At the PBEsol on HSE06 geometries level, a N dopant on a C site neighboring a S dopant on a C site (N<sub>C</sub>–S<sub>C</sub>) in 4H-SiC (4H polytype, charge 0, spin 1/2, on the hexagonal site of C and the quasi-cubic site of C, about Cs symmetry, nucleus: Si with 4 C at 1.88 to 1.90 Å, 2.75 Å from the atom with the most spin) (remark: probably depends on the cell's size; rough, as it's sensitive to the k-mesh; the isotropic part lacks core polarization) shows an isotropic HFCC of ²⁹Si of -30.2 MHz and a ²⁹Si anisotropic HFCC A<sub>aniso</sub> (A∥ = A<sub>iso</sub> + 2A_aniso) of -1.79 MHz. According to PBEsol on HSE06 geometries, Bi at a substitutional site neighboring Se at a substitutional site (Bi<sub>Si</sub>–Se<sub>Si</sub>) in diamond cubic Si (charge 0, spin 1/2, about C3v symmetry, nucleus: Si with 4 Si at 2.36 Å, 3.66 Å from the atom with the most spin, mean of 6 alike) (remark: probably depends on the cell's size; the isotropic part lacks core polarization) has an isotropic HFCC of ²⁹Si of -11.9 MHz and a ²⁹Si anisotropic HFCC A<sub>aniso</sub> (A∥ = A<sub>iso</sub> + 2A_aniso) of -0.55 MHz.